Simulation summary

1. a-InGaZnO4 model prepared by cooling at 270 K/ps, Ga atom (bonded to 4 O; 2.42 Å from the defect) at interstitial H (charge -1; as a hydroxyl; nearest metals Ga at 2.4 Å, In at 2.5 Å, Zn at 2.5 Å, In at 2.8 Å and In at 2.8 Å): r2SCAN meta-GGA (remark: such values missed their lab check; a learned potential made the glass; metals trap two of the electrons, and in HSE06 such forms are almost never as stable as charge +1; includes a lasting rearrangement of the glass) quadrupole coupling C_Q of ⁷¹Ga 21.2 MHz, field-gradient asymmetry η 0.60
2. Ag adatom on free-standing single-layer 1H-MoS2 with a 21.8° tilt boundary of 5- and 7-fold rings containing Mo-Mo bonds, adatom binding site, substrate supercell of 120 atoms: HSE06+rVV10 on r2SCAN+rVV10 geometries (remark: the cell has a second, opposite boundary) highest filled level relative to the vacuum (on the atom's side) -5.62 eV, lowest empty level relative to the vacuum (on the atom's side) -5.00 eV